compound  symmetry  case  method  IP [eV]
anatase hafnium dioxide(110)  I41/amd  4.2 Å thick layer  HSE06@PBE  6.62